{"compound": "RuCl2(CO)3(ads) on Cl-precovered Ru(0001) with an Cl areal density of 3.9 × 10^14 cm⁻²", "system": "slab area 1.02 × 10⁻¹⁴ cm² per cell", "method": "optB88-vdW//rev-vdW-DF2", "remark": "the same calculation in rev-vdW-DF2 missed its lab check on clean surfaces; the layer rearranges into a higher form than its reference, and a lower one may exist; an adsorbed state may be short-lived; it may split as it lands", "change in adsorption energy relative to the clean surface (positive = weaker binding) [eV]": 0.74}